Compound  Space group  Case  Functional  Remark  Surface energy per unit area [J/m²]  lab value
WC-type MoC(11-20) slab  -  thickness t = 7.2 Å  MACE-MPA-0 (machine-learned potential)  -  3.2  -
HfNbAlC(10-10) slab  P-3m1, trigonal  thickness t = 11.1 Å  GGA-PBE  -  2.6  -
MnSb(11-20) slab  P63/mmc, hexagonal  thickness t = 8.0 Å  GGA-PBE  doubtful: it includes the strain energy of another functional's geometry  1.0  -
HgZn2SeTe2(11-20) slab  P3m1, trigonal  thickness t = 6.4 Å  GGA-PBE  doubtful: it includes the strain energy of another functional's geometry  0.2  -
hcp Hf  P63/mmc  (10-10) surface, 5.5 Å film  GGA-PBE  doubtful: it includes the strain energy of another functional's geometry  1.9  -
β-PbF2(111) slab  -  thickness t = 3.5 Å  rSCAN  doubtful: it includes the strain energy of another functional's geometry  0.4  -
TaTiC2(110) slab  P4/mmm, tetragonal  thickness t = 8.8 Å  GGA-PBE  -  1.5  -
ZrTiSi2(010) slab  Pmn21, orthorhombic  thickness t = 20.3 Å  r2SCAN meta-GGA  -  2.6  -
V2AlC MAX phase(11-20) slab  P63/mmc, hexagonal  thickness t = 7.2 Å  GGA-PBEsol  -  3.2  -
D022 TaPd3  I4/mmm  (100) surface, 3.9 Å film  EAM (force field)  -  1.7  -
4H-Ag(0001) slab  -  thickness t = 16.5 Å  GGA-PBEsol  -  1.0  Ag (Fm-3m): mean surface energy = 1.14 J/m²
Pb3CdS4(11-20) slab  R-3m, rhombohedral  thickness t = 6.2 Å  PET-OMat-S (machine-learned potential)  -  0.4  -
ScCu2N2Cl(11-20) slab  P-6m2, hexagonal  thickness t = 6.3 Å  PET-MAD-S 1.6 (machine-learned potential)  -  0.7  -
Pb3Se2Te(100) slab  Immm, orthorhombic  thickness t = 6.7 Å  GGA-PBE  doubtful: the k-mesh, or the interpolation on it, may be too coarse  0.4  -
TiW2(11-20) slab  P-3m1, trigonal  thickness t = 4.4 Å  GGA-PBE  doubtful: it includes the strain energy of another functional's geometry  2.7  -
cubic InP(110) slab  F-43m, cubic  thickness t = 8.4 Å  PET-MAD-S 1.6+D3(BJ) (machine-learned potential)  -  0.8  surface energy = 0.86 J/m² ((110) face, fracture surface energy)